Calculations on CV2 (P-3m1, No. 164) (biaxial ε_∥ = +2%, (11-20) plane) with DFT (r2SCAN) yield a Fermi-surface average of v_F of 2.343 10⁵ m/s, a strain energy E_s of 13.10 meV/atom and a mean in-plane normal stress in the tension-positive convention of 9.446 GPa. Calculations on SnHf2 (I4/mmm, No. 139) (+3% biaxial strain in (001), no Poisson relaxation) with r²SCAN+SOC yield a Fermi-surface average of v_F of 3.382 10⁵ m/s, a strain energy E_s of 31.70 meV/atom and a mean in-plane normal stress in the tension-positive convention of 7.321 GPa. With WC, we obtain for CaIn2Bi (P4/mmm) (remark: doubtful) a Fermi-surface average of v_F of 7.503 10⁵ m/s. Calculations on NiOsSc2 (P4/mmm, No. 123) with hybrid DFT (HSE06) yield a Fermi-surface average of v_F of 5.616 10⁵ m/s, a modulus of rigidity (Hill average) of 71.95 GPa, a Hill-averaged Young's modulus of 183.8 GPa, a C11 of 268.7 GPa, a C12 of 82.79 GPa and a C13 of 74.63 GPa. With DFT (r2SCAN), we obtain for Al2InZr (P4/mmm, No. 123) (remark: doubtful) a Fermi-surface average of v_F of 6.502 10⁵ m/s. Calculations on InCuNi2 (P4/mmm, No. 123) with DFT (r2SCAN) (remark: doubtful) yield a Fermi-surface average of v_F of 4.210 10⁵ m/s. With DFT (r2SCAN), we obtain for Cu3Pt (Pmm2, No. 25) (remark: doubtful) a Fermi-surface average of v_F of 6.912 10⁵ m/s. With r²SCAN+SOC, we obtain for CaIn2Sb (P4/mmm) (remark: doubtful) a Fermi-surface average of v_F of 7.935 10⁵ m/s. With DFT (LDA), we obtain for full-Heusler Co2FeGe (-3% biaxial strain in (110), no Poisson relaxation) a Fermi-surface average of v_F of 1.888 10⁵ m/s, a spin polarisation of the electronic states near the Fermi level of -69.89 % and a largest on-site spin moment of 2.549 μ_B. With OFR2, we obtain for Pd3Ru (Pm-3m, No. 221) (remark: doubtful) a Fermi-surface average of v_F of 3.346 10⁵ m/s. Calculations on CaZrPI (R3m) (on the lattice of SrZrPI) with sX-LDA yield a Fermi-surface average of v_F of 1.443 10⁵ m/s. Calculations on YAu2Al (Fm-3m) with DFT (LDA) (remark: doubtful) yield a Fermi-surface average of v_F of 8.075 10⁵ m/s. With SCAN, we obtain for IrRu (P-3m1, No. 164) (biaxial ε_∥ = -3%, (0001) plane) a Fermi-surface average of v_F of 5.829 10⁵ m/s, a strain energy E_s of 64.58 meV/atom and a mean in-plane normal stress in the tension-positive convention of -27.75 GPa. Calculations on IrFe3 (P4/mmm, No. 123) (+3.6% biaxial strain in (001), no Poisson relaxation) with DFT (r2SCAN) (remark: doubtful) yield a Fermi-surface average of v_F of 4.310 10⁵ m/s. Calculations on L12 Pt3Ti (uniaxially strained by +1% along [001]) with DFT (PBEsol) yield a Fermi-surface average of v_F of 2.462 10⁵ m/s, a strain energy E_s of 1.058 meV/atom and a uniaxial stress (tension positive) of 2.421 GPa. With SCAN, we obtain for L1₂-ordered AgPt3 a Fermi-surface average of v_F of 4.199 10⁵ m/s. With SCAN, we obtain for NiAs-type ZrTe (remark: doubtful) a Fermi-surface average of v_F of 3.752 10⁵ m/s. Calculations on HgV (P21/m, No. 11) with DFT (LDA) yield a Fermi-surface average of v_F of 2.710 10⁵ m/s. Calculations on NiAs-type ScTe (P63/mmc, No. 194) (uniaxially strained by -0.8% along [11-20]) with DFT (r2SCAN) (remark: doubtful) yield a Fermi-surface average of v_F of 3.040 10⁵ m/s. Calculations on AuNiAg2 (P4/mmm, No. 123) with DFT (LDA) yield a Fermi-surface average of v_F of 4.854 10⁵ m/s. With BLYP, we obtain for In2AgAu (P3m1, No. 156) (remark: doubtful) a Fermi-surface average of v_F of 8.150 10⁵ m/s. With DFT (PBEsol), we obtain for BaSrIrMg (R3m) (remark: doubtful) a Fermi-surface average of v_F of 3.277 10⁵ m/s. Calculations on tetragonal CsO2 (I4/mmm, No. 139) (biaxial ε_∥ = +2.4%, (001) plane) with DFT (r2SCAN) yield a Fermi-surface average of v_F of 0.899 10⁵ m/s, a strain energy E_s of 3.409 meV/atom and a mean in-plane normal stress in the tension-positive convention of 1.169 GPa. With AM05, we obtain for PtYb (Pm-3m, No. 221) (biaxial ε_∥ = -1.2%, (111) plane) a Fermi-surface average of v_F of 0.391 10⁵ m/s.